reaction Ir(MeCp)* + O* → Ir(cyclo[C(CH2)CHCHCHCH])* + OH* on Ir(100); harmonic transition-state theory on RPBE//rev-vdW-DF2 (remark: an adsorbate's ring lies on the surface, and has nearly left its metal); log10 of the reverse rate constant in s⁻¹ at 300 °C, per site at unit coverages: 6.5
RhCl(PF3)2* + Al(CH3)2* → Al(CH3)2Cl* + Rh(PF3)2* on Rh(100); harmonic transition-state theory on optB88-vdW//rev-vdW-DF2 (remark: the same calculation in rev-vdW-DF2 missed its lab check on barriers; a ligand is bound by another atom than usual); log10 of the reverse rate constant in s⁻¹ at 300 °C, per site at unit coverages: 10.7
the reaction Ru(PhEt)(chd)* → Ru(PhEt)* + chd* on Ru(10-15), PhEt: ethylbenzene, chd: 1,3-cyclohexadiene; harmonic transition-state theory on r2SCAN+rVV10//rev-vdW-DF2 (remark: the same calculation in rev-vdW-DF2 missed its lab check on barriers; an adsorbate's ring lies on the surface, and has nearly left its metal); log10 of the reverse rate constant in s⁻¹ at 300 °C, per site at unit coverages: 0.4
the reaction I2* → 2 I* on Al/Ni-terminated NiAl(110); harmonic transition-state theory on optB88-vdW//rev-vdW-DF2 (remark: the same calculation in rev-vdW-DF2 missed its lab check on barriers; no saddle, as the path falls straight to the products; a reactant or product has no intact minimum); log10 of the reverse rate constant in s⁻¹ at 300 °C, per site at unit coverages: -3.5
reaction MoCp(CO)(NO)* → MoCp(NO)* + CO* on Mo(111); harmonic transition-state theory on rev-vdW-DF2 (remark: this method missed its lab check on barriers; further bonds break past the saddle); log10 of the reverse rate constant in s⁻¹ at 300 °C, per site at unit coverages: 12.6
reaction CH4* → CH3* + H* on Ru/Si-terminated CsCl-type RuSi(110) precovered with 8.2 CH3 per nm², 0.97 nm² of surface per periodic cell; harmonic transition-state theory on RPBE//rev-vdW-DF2 (remark: the surface itself rearranges; the layer rearranges into a higher form than its reference, and a lower one may exist; the barrier may be too high, as the path starts above the reactants' lowest state); log10 of the reverse rate constant in s⁻¹ at 300 °C, per site at unit coverages: 9.3
cleavage of SiH4* into SiH3* and H* on the (111) face of Ni/Si-terminated NiSi predosed with 1.9 Me-amd per square nanometre, 1.54 nm² cell, Me-amd: N,N'-dimethylacetamidinate; harmonic transition-state theory on RPBE//rev-vdW-DF2 (remark: the layer rearranges into a higher form than its reference, and a lower one may exist; the search may have missed a lower arrangement of the layer); log10 of the reverse rate constant in s⁻¹ at 300 °C, per site at unit coverages: -4.1
reaction N2* → 2 N* on Si-terminated tetragonal WSi2(112) precovered with 14.5 Si per nm², 1.24 nm² of surface per periodic cell; harmonic transition-state theory on r2SCAN+rVV10//rev-vdW-DF2 (remark: the same calculation in rev-vdW-DF2 missed its lab check on clean surfaces' barriers; the barrier may be far too high, as the path may not begin at the reactant's lowest pose; the search may have missed a lower arrangement of the layer); log10 of the reverse rate constant in s⁻¹ at 300 °C, per site at unit coverages: -24.9; log10 of the reactive uptake coefficient per gas-surface collision at T = 300 °C: -7.8
reaction SiH3CH3* → CH3* + SiH3* on Si-terminated CoSi2(111) precovered with 0.7 iPr-dad per nm², 1.49 nm² cell, iPr-dad: 1,4-diisopropyl-1,4-diazabutadiene; harmonic transition-state theory on RPBE//rev-vdW-DF2; log10 of the reverse rate constant in s⁻¹ at 300 °C, per site at unit coverages: -10.4; decadic logarithm of the reactive sticking coefficient at 300 °C in the absence of blocking by the layer: -24.0
surface reaction CO(ads) → C(ads) + O(ads) on Co/Si-terminated CoSi(100) with 3.4 CO per nm² coadsorbed, 1.17 nm² of surface per periodic cell; harmonic transition-state theory on optB88-vdW//rev-vdW-DF2 (remark: the same calculation in rev-vdW-DF2 missed its lab check on clean surfaces' barriers; the surface itself rearranges); log10 of the reverse rate constant in s⁻¹ at 300 °C, per site at unit coverages: 0.9
reaction ScCp2* + AlH3Cl* → ScHCp2* + AlH2Cl* on Al/Sc-terminated Al3Sc(111); harmonic transition-state theory on r2SCAN+rVV10//rev-vdW-DF2 (remark: the same calculation in rev-vdW-DF2 missed its lab check on barriers; an adsorbate's ring lies on the surface, and has nearly left its metal; only an estimate, as no saddle converged); log10 of the reverse rate constant in s⁻¹ at 300 °C, per site at unit coverages: 8.3
reaction Ti(C2H5)CpCl2* → TiCpCl2* + C2H5* on Al-terminated Al3Ti(110); harmonic transition-state theory on rev-vdW-DF2 (remark: this method missed its lab check on barriers; no saddle was found on the path); log10 of the reverse rate constant in s⁻¹ at 300 °C, per site at unit coverages: 4.1
hydrogen transfer from adsorbed Ta(CH3)2(NH2)Cl2 to the N-terminated ε-TaN(10-11) surface to form adsorbed Ta(CH3)2(NH)Cl2; harmonic transition-state theory on r2SCAN+rVV10//rev-vdW-DF2 (remark: the same calculation in rev-vdW-DF2 missed its lab check on barriers; the barrier may be far too high, as the path may not begin at the reactant's lowest pose); log10 of the reverse rate constant in s⁻¹ at 300 °C, per site at unit coverages: -6.6
reaction SiH3CH3* → CH3* + SiH3* on Si-terminated IrSi(011) (axes b < a < c) precovered with 5.1 F per nm², 1.57 nm² of surface per periodic cell; harmonic transition-state theory on rev-vdW-DF2 (remark: this method missed its lab check on clean surfaces' barriers; the barrier may be too high, as the path starts above the reactants' lowest state; the surface itself rearranges; the layer rearranges into a higher form than its reference, and a lower one may exist); log10 of the reverse rate constant in s⁻¹ at 300 °C, per site at unit coverages: -18.4; decadic logarithm of the reactive sticking coefficient at 300 °C in the absence of blocking by the layer: -23.6
surface reaction Si3H8(a) → SiH3SiH2(a) + SiH3(a) on Si-terminated TaSi2(10-12) with Br preadsorbed at 7.9 atoms nm⁻², 1.53 nm² of surface per periodic cell; harmonic transition-state theory on r2SCAN+rVV10//rev-vdW-DF2 (remark: the same calculation in rev-vdW-DF2 missed its lab check on clean surfaces' barriers; the surface itself rearranges; an adsorbed state may be short-lived; the layer has a lower arrangement that the search missed; the layer rearranges into a higher form than its reference, and a lower one may exist; may include a further rebuilding of the surface; only an estimate, as no saddle converged); log10 of the reverse rate constant in s⁻¹ at 300 °C, per site at unit coverages: 1.7
reaction MoCp2* + H* → Mo(Cp)* + CpH* on Mo/N-terminated β-Mo2N(001); harmonic transition-state theory on RPBE//rev-vdW-DF2 (remark: a lower path, on which other bonds change too, may exist; only an estimate, as no saddle converged); log10 of the reverse rate constant in s⁻¹ at 300 °C, per site at unit coverages: -9.7